| crystal | space group | case | theory | result |
|---|---|---|---|---|
| ordered SnSe$_{1.5}$Te$_{0.5}$ | P3m1 | - | r2SCAN+D3(BJ) | ΔH$_f$ -0.34 eV/atom |
| In$_3$O$_6$Sc | P$\bar{6}$m2 | - | DFT (r2SCAN) | cell volume per atom 13.2 Å³/atom |
| In$_2$Pd | I4/mcm | +1.6% isotropic strain within the (100) plane | MACE-MPA-0 (machine-learned potential) | cell volume per atom 21.5 Å³/atom |
| TiIrCoIn | F-43m | on the lattice of ScIrCoIn | PBEsol+DMFT | computed band-gap energy 0.00 eV |
| GeSi$_5$Ta$_2$V | C2 | - | PET-OMat-S (machine-learned potential) | ΔH$_f$ -0.40 eV/atom |
| Al$_3$GaPSb$_3$ | R3m | - | DFT (PBEsol) | N(E) within ~0.2 eV of E$_F$ 0.043 states/eV per atom; arithmetic mean of the Voigt and Reuss shear moduli 30.06 GPa; Hill-averaged Young's modulus 76.73 GPa; C11 98.83 GPa; C12 36.50 GPa; C13 32.10 GPa |
| OPt$_2$STe$_2$ | Cm | - | DFT (PBEsol) | N(E) within ~0.4 eV of E$_F$ 0.289 states/eV per atom |
| P4S5 | P21 | - | vdW-DF-C09 | computed smallest direct gap 2.314 eV |
| AgY2Sc | P4/mmm | - | DFT (PBEsol) | computed band-gap energy 0.00 eV |
| AuGdSTe | R$\bar{3}$m | - | r2SCAN+D3(BJ) | ΔH$_f$ -1.28 eV/atom |
| AcAgOS | P4/nmm | - | DFT (r2SCAN) | computed smallest direct gap 1.613 eV |
| AlCo$_5$Ta$_2$ | C222 | - | PBEsol+SOC | total magnetic moment per atom 0.24 μB/atom |